DFT results

crystal	space group	functional	remark	mean bond length between the As site and its 4 nearest neighbours [Å]
As3 S4 Sb1 Te2	No. 8	HSE06	-	2.575
As1 Cl6 Cs2 Cu1	No. 225	PBEsol	doubtful	2.527
Al1 As6 Ga4 In3 Sb2	No. 6	r2SCAN	-	2.567
As1 Cu1 Li2 S4	No. 7	r2SCAN	-	2.196